Calculated properties

| compound | space group | case | method | remark | result |
|---|---|---|---|---|---|
| perovskite SrTiO3 with 2 Ca for Sr and 2 Hf for Ti in 8 formula units | - | one quasi-random cell, stress-free, space group P1 | r²SCAN+rVV10 | not checked against measurements | avg. bond distance for Ca 2.552 Å; d_min of Ca bonds 2.354 Å; effective number of nearest neighbors around Ca 8.1; Δr_max(Ca) from the ideal site 0.33 Å; avg. bond distance for Sr 2.689 Å; d_min of Sr bonds 2.458 Å |
| Ge-Ge bond of the germanium cluster model GeH(GeH3)2-GeH3 undergoing oxidation by H2O2 plus HCl in aqueous solution | - | 3 extra waters included explicitly, relative to the preassociated etchant at 1 M, single-step oxidation path | ωB97M-V/SMD//B3LYP-D4 | this method missed its lab check | relative electronic energy of the pre-reactive complex (separated reactants set to zero) -25.2 kJ mol⁻¹; E_el(product complex) − E_el(separated reactants) -391.4 kJ mol⁻¹ |
| aqueous [Hg(C3H4N2)2(H2O)3]²⁺ | - | square pyramidal, singlet, ligand bound by 2 ring N, protonated at ring N ×2; ligand, in any protonation state: imidazole | ωB97M-V/SMD//B3LYP-D4 with 12 explicit outer waters | - | combined IAO charge of all outer-sphere H2O molecules 0.33 e |
| hydrolytic cleavage of the silicon–germanium bond of the SiGe model compound SiH2(GeH3)-GeH3 by H2O in an aqueous medium | - | pure water, 6 explicit water molecules added, via the associative pathway | PBE0-D3(BJ)/SMD//B3LYP-D4 | this method missed its lab check | ΔG(separated reactants → reactant complex) at 25 °C 20.6 kJ mol⁻¹; ΔG(INT1, adduct) at 25 °C relative to separated reactants 87.8 kJ mol⁻¹; ΔG‡(TS2) with respect to the separated reactants for Si–Ge bond scission at 25 °C 100.3 kJ mol⁻¹; relative free energy of the bond-cleaved second intermediate bearing a new group on its center (25 °C, sum of isolated reactants set to zero) 89.1 kJ mol⁻¹; G_rel of the product complex (25 °C, reference: infinitely separated reactants) -19.1 kJ mol⁻¹ |
| the reaction (CH3)3CNH2* → (CH3)3CNH* + H* on Mo(110) precovered with 10.7 F per nm² | - | 1.12 nm² cell | optB88-vdW//rev-vdW-DF2 | the same calculation in rev-vdW-DF2 missed its lab check on clean surfaces' barriers; the layer has a lower arrangement that the search missed; the layer rearranges into a higher form than its reference, and a lower one may exist; any barrier to entering the layer is left out | apparent activation barrier, referenced to the gas-phase reactant -0.58 eV |
| Ge(110) with H termination away from the reaction site | - | reaction GeH3SiH3(g) → GeH2SiH3* + H* (dissociative adsorption) at two bonded surface atoms (bare Ge and bare Ge), 1.36 nm² supercell | RPBE//r²SCAN+rVV10 | r2SCAN+rVV10 missed its lab check on barriers | E_a from the adsorbed state 0.74 eV; E_TS − E(separated reactants) 0.96 eV; reverse barrier 1.76 eV; energetic span δE, max(E_j − E_i) with state j after state i 0.96 eV |
| monoclinic hafnium dioxide | - | hafnium–oxygen divacancy, O site with 3 Hf ligands, mean bond length 2.08 Å, net spin moment 0 μB when the charge is -2 and 1 μB when it is -3, metastable geometry at charge -3 | HSE06 | such values missed their lab check | energy released on relaxing charge state -2 from the equilibrium geometry of charge state -3 to its own 1.46 eV; dimensionless Huang–Rhys coupling constant S for the defect relaxing in charge state -2 from its charge -3 geometry 49; effective phonon frequency ħΩ for charge state -2 in the -2/-3 configuration coordinate diagram 26 meV; effective phonon frequency ħΩ for charge state -3 in the -2/-3 configuration coordinate diagram 26 meV |
| cubic yttrium(III) oxide | - | germanium at the yttrium position adjacent to a hydrogen interstitial defect, charge +1, spin 1/2, on the Y site with 6 O at a mean 2.28 Å, about C1 symmetry, nucleus: H with 1 O at 0.98 Å and 2 Y at 2.58 to 2.73 Å, part of the defect, 2.11 Å from the atom with the most spin | HSE06 | this charge is never the stable one | ¹H isotropic hyperfine coupling constant -21.7 MHz; ¹H dipolar hyperfine coupling T (A∥ = a_iso + 2T) 24.2 MHz; atomic spin population (Voronoi partitioning) 0.160 electrons; site-projected net spin of s character (PAW sphere) -0.004 electrons; site-projected net spin of p character (PAW sphere) 0.014 electrons |
| antipolar o-Hf0.5Zr0.5O2 (100) film (Pbca, freestanding, 6 cation layers thick) | - | 1 NH3 adsorbed on each side of the slab per 27 Å² cell, Hf and Zr on alternating planes, indexed to a 10.0 × 5.2 × 5.1 Å bulk cell | LDA on r²SCAN+rVV10 geometries | not checked against measurements | surface energy γ (mean of both faces, relative to the crystal and free NH3 at 0 K) 0.92 J/m^2; E_form from bulk monoclinic P21/c and free molecular NH3 at 0 K 281.6 meV per cation; ΔE_bulk of the parent phase relative to the m-phase (P21/c) 26.8 meV per cation |
| dication [Zr(C3H3O4)(OH)(H2O)4]²⁺ in water | - | pentagonal bipyramidal, singlet, ligand bound by 2 carboxyl O, protonated at carboxyl O; ligand, in any protonation state: malonate | B3LYP-D4/C-PCM with no outer waters | - | internuclear distance between the most positively charged H and the O bonded to it 0.971 Å; zero-point energy (ZPE) 463.1 kJ mol⁻¹; co-ordination number of the zirconium centre 7 |
| pristine m-ZrO2(-111) | - | ordered monolayer of the sulfonic acid C6H6O3S (R-SO3H → RSO3* + H*, R = phenyl, H* on a surface anion), coverage 2.25 molecules nm⁻², 1 per surface cell | optB88-vdW on rev-vdW-DF2 geometries | this kind of calculation missed its lab check; such changes were mostly too negative | work function change upon coating (vacuum level shift, no band bending) -0.13 eV |
| amorphous indium-zinc oxide (2:1 In:Zn) | - | Zn atom (bonded to 5 O; to 4 O without the defect; 3.79 Å from the defect) at interstitial H (charge +1; as a hydroxyl; nearest metals Zn at 2.4 Å, In at 2.6 Å, In at 2.7 Å, In at 2.7 Å and Zn at 3.0 Å) | LAK on r²SCAN geometries | such values missed their lab check; a learned potential made the glass; includes a lasting rearrangement of the glass | ⁶⁷Zn C_Q 20.2 MHz |
| gas-phase reaction Si(CH3)3(NHSi(CH3)3) + Si(NH2)(OSiH3)3 → Si(CH3)3(NH2) + Si(CH3)3(NHSi(OSiH3)3) | - | second reactant: a molecular model of an amino group on oxide; surface modeled: silicon oxynitride | ωB97X-D3(BJ) | - | newly formed Si–N bond distance in product 1 1.73 Å; MBO of the newly formed Si–N bond in product 1 1.15; Si Hirshfeld charge (first product) 0.41 e; new Si–N bond length in the second product 1.69 Å; Si-N Mayer BO (bond formed, product 2) 1.25; q(Si) (Hirshfeld, reaction site, second product) 0.58 e |
| Cl atom loss from gaseous NbF3Cl2 to form NbF3Cl | - | - | CCSD(T)//ωB97X-D3(BJ) | not checked against measurements | 0 K bond dissociation energy 3.46 eV |
| amorphous In-Zn oxide (In:Zn = 5:1) | - | O atom (bonded to 3 In and 1 Zn at 2.02 to 2.20 Å), defect-free, quenched sample 5 | r²SCAN | such values missed their lab check; a learned potential made the glass; the sign means little, as η is near 1 | nuclear quadrupole coupling constant C_Q of ¹⁷O -1.38 MHz; asymmetry parameter of the nuclear quadrupole interaction 0.94 |
| bilayer of a-HfO2 on top of a-InGa3Zn2O8 | - | O atom (bonded to 1 H at 0.97 Å and 2 Hf at 2.15 to 2.18 Å; bonded to the added H; 0.1 Å into the amorphous InGa3Zn2O8 from the interface) at an O vacancy with added 2 H (charge +4; 1.0 Å into the amorphous HfO2 from the interface) in a stack | r²SCAN ΔSCF on HSE06 geometries | atoms' shifts narrowly missed their lab check; one small model of the interface; includes a wider rearrangement of the stack; the passivant doesn't stay bonded at the defect | XPS binding-energy shift of O 1s from the same atom's defect-free value 2.57 eV |
| Ta5N6 | P63/mcm | F trapped at a vacancy of N | r²SCAN | not checked against measurements; the real crystal is probably full of vacancies, unlike this ideal one | base-10 logarithm of the number of vacancies per host atom needed to bind half of the fluorine atoms at 100 °C -36.7; base-10 logarithm of the number of vacancies per host atom needed to bind half of the fluorine atoms at 400 °C -20.6; base-10 logarithm of the number of vacancies per host atom needed to bind half of the fluorine atoms at 800 °C -13.2 |
| the aqueous cleavage of the Ta-O bond of TaO(OH)2-OTaO(OH)2 (a cluster model of Ta2O5) by HF2⁻ | - | no further explicit waters, etchant at 1 mol/L, a path on which the metal first binds the new group | ωB97M-V/SMD//B3LYP-D4 | this method missed its lab check; rough, as its top isn't a saddle; the metal has fewer neighbors than in many solids, so may react far more easily than its film; the metal may hold too few waters; with so few waters the barrier may be far off; ωB97M-V's barriers on metals are below measured ones; forms with a further bridge, which can be much lower, were left out | Gibbs energy of activation at 25 °C taken as the largest increase from the reactants or any preceding minimum 51.8 kJ mol⁻¹; log10 of the reaction rate per bond in 1/s from the Eyring equation at 25 °C with 1 M etchant 3.7 |
| amorphous In-Ga-Zn oxide (In:Ga:Zn = 2:1:2) | - | Ga atom (bonded to 5 O; 3.57 Å from the defect) at an O vacancy holding one H (charge +1; as H on metal; the missing O was bonded to 2 In and 1 Ga; nearest metals In at 2.0 Å, Ga at 2.0 Å, In at 2.1 Å, Ga at 3.2 Å and Zn at 3.6 Å) | HSE06 on r²SCAN geometries | such values missed their lab check; a learned potential made the glass; includes a lasting rearrangement of the glass; the sign means little, as η is near 1 | quadrupole interaction constant C_Q of the ⁷¹Ga nucleus -17.2 MHz |
| sphalerite-type cadmium(II) telluride | - | osmium at the cadmium position, net spin moment: 1 μB for charge +1, 2 μB for charge 0 | HSE06 | the spin is unsure; such energies were too low in their lab check | vertical PL energy, conduction band electron captured by the defect at q = +1 0.37 eV; vertical optical transition energy for electron ionization at q = 0 0.88 eV; vertical emission energy for radiative capture of a hole by the defect in charge state 0 0.63 eV; vertical absorption energy for exciting a valence band electron to the defect at charge +1 1.15 eV |
| Al3Ru2 | I4/mmm | silicon at the aluminum position, lowest-energy inequivalent site, rich limits bounded by the elemental phases or spontaneous vacancy formation, competing compounds not considered | r²SCAN | not checked against measurements | Si impurity formation energy in the Ru-rich limit, referenced to bulk Si -1.45 eV; Si impurity formation energy in the Al-rich limit, referenced to bulk Si -0.18 eV |
| Cl-precovered Ir(111) (7.8 Cl per nm²) with adsorbed CH2 | - | supercell area of 1.03 nm² | rev-vdW-DF2 | the layer rearranges into a higher form than its reference, and a lower one may exist; the search may have missed a lower arrangement of the layer | net atoms-in-molecules (AIM) charge of the adsorbate -0.14 e; ΔΦ_ads -0.18 eV; highest harmonic wavenumber of the adsorbate 3033 cm-1 |
| Ta2N (tantalum heminitride) | P-31m | vacancy-assisted calcium migration, substituting for Ta, as a complex with a vacant Ta site | RPBE on r²SCAN geometries | not checked against measurements; activation energies built on it missed their lab check | migration barrier within the (001) plane 3.70 eV; upper limit on the migration energy for diffusion in all three dimensions 4.24 eV; maximum saddle-point energy of the dopant-moving jumps, with the lowest dopant–vacancy pair as zero 1.96 eV |
| pristine β-Si3N4(0001) | - | F atom (bonded to Si of the surface; one of 2 alike) of reacted F2 (split into 2 × F (on Si)), 0.67 nm⁻² coverage | HSE06 ΔSCF on r²SCAN+rVV10 geometries | its lab check passed, but had no case like this; the surface is metastable, as it has a lower form; other products may be lower | F 1s BE (vs. E_vac of the adsorbate-free surface, one-point calibration to experiment) 691.25 eV |
| W substituting for Hf near the interface of amorphous HfO2 on single-layer WS2 | - | a-HfO2 side, 2.8 Å from interface 1, site with 6 O nearest neighbors | HISS | one site in one model; not converged with the cell's size; the same calculation in HSE06 missed its lab check | +2/+1 transition energy above the valence-band top of single-layer WS2 1.86 eV |
| Cl-covered Rh(111) at a coverage of 4.0 Cl atoms/nm², starting from the clean surface | - | reaction 1/2 Cl2(g) → Cl(surface), 0.75 nm² supercell | r²SCAN+rVV10 | this method missed its lab check; r2SCAN+rVV10's magnetism here may be an artefact | mean ΔE_rxn from zero up to this coverage -2.44 eV; mean energy change of the reaction on going from 1.3 nm⁻² to this coverage -2.44 eV |
| ZnInGaO4 (IGZO) | R3m | arsenic interstitial defect, ordered model, q = +3 | r²SCAN | - | shortest As–O distance around As (×3) 1.82 Å; shortest As–Zn distance around As (×3) 2.54 Å |
| a-La2Si2O7 | - | reaction Si-O + CH3OH → Si-OCH3 + H-O of one molecule with one Si-O bond, at one 1.63 Å bond picked for a low transition state and for a low product, with the attacked Si bonded to 4 O, and the leaving O to 1 Si and 2 La at angles of 100° and 130° to the bond | transition-state theory on r²SCAN+rVV10 | not checked against measurements; a learned potential made the glass; other bonds change too; the search is unsure in glasses with a metal; the highest of 2 saddles; includes the molecule's move from another atom, where it may react more easily; no tunnelling or back reaction | log10 rate coefficient (s⁻¹, molecule already at the bond, 400 °C) 11.7; log10 rate coefficient (s⁻¹, molecule already at the bond, 900 °C) 12.1 |
| 4H-carborundum | - | magnesium at the silicon position adjacent to vanadium at the silicon position, 4H, charge -1, sites Si[4 C, 1.88–1.89 Å] and Si[4 C, 1.89–1.90 Å] | r²SCAN | - | Q_C (Bader, single atom at r = 1.2 Å from the defect centre) -2.15 e; Q_C (Bader, single atom at r = 2.1 Å from the defect centre) -2.40 e; average net Bader charge of 2 carbon atoms at a distance of 2.6 Å from the defect centre -2.76 e; average net Bader charge of 2 silicon atoms at a distance of 2.7 Å from the defect centre 2.74 e; average net Bader charge of 2 carbon atoms at a distance of 3.1 Å from the defect centre -2.38 e; Q_C (Bader, single atom at r = 3.5 Å from the defect centre) -2.74 e |
| amorphous In2O3 | - | O atom (neighbours In at 2.15 Å (which has 6 O), In at 2.20 Å (5 O), In at 2.25 Å (6 O), In at 2.28 Å (6 O)), defect-free, quenched sample 6, 1 eV broadening, energy scale calibrated to ZnO's measured peak | r²SCAN with a full core hole | such values missed their lab check; a learned potential made the glass | O K-edge XANES onset energy at σ = 0.25 Mb 531.52 eV; absorption-weighted mean photon energy ⟨E⟩ at the O K edge from 528 to 548 eV 538.16 eV; energy position of peak 1 of 4 in the O K-edge X-ray absorption near-edge structure 533.0 eV; energy of the 2nd of 4 peaks in the O K-edge XANES 536.6 eV; O K-edge XANES peak position (peak 3 of 4) 540.2 eV; photon energy of the 4th of 4 absorption maxima at the oxygen K edge 543.8 eV |
| bare GaP(110) | - | etch step (*Br)(*P)GaBr2 → the surface without it + GaBr3(g) (GaBr3 leaving; once the site has reacted with 3 Br2), 1.25 nm² cell | rev-vdW-DF2//r²SCAN+rVV10 | not checked against measurements; no saddle was found | activation barrier 0.92 eV; largest cumulative energy rise from any state to a later one on the reaction and desorption pathway 0.92 eV |
| Ru on the Si sublattice at the (113) twin in C54 TiSi2 | - | 1.4 solute atoms per nm², with a the shortest axis and c the longest | r²SCAN + Landauer transport | this method missed its lab check on pure metals' clean boundaries; the solute changed the boundary's structure; may not be converged | change in specific resistance relative to the clean grain boundary 0.24 fΩ m²; specific resistance (resistance × area) 1.92 fΩ m²; 1 − T̄ (T̄ = mean electron transmission probability) 53.5 %; area-normalised Landauer conductance, G/A 0.2793 ×10¹⁵ S/m² |